Computed values

According to r2SCAN+rVV10, the reaction Si(nPr)(OMe)3 → Si(nPr)(OMe)2* + OMe* (Si(nPr)(OMe)3 = trimethoxy(propyl)silane) on clean (0001) facet of Ru (1.01 nm² periodic slab model) has a Bader charge of the reacting Ru atom at the transition state of -0.24 e, a Bader charge of the reacting Si atom at the transition state of 2.38 e and a Bader charge of the reacting O atom at the transition state of -1.18 e.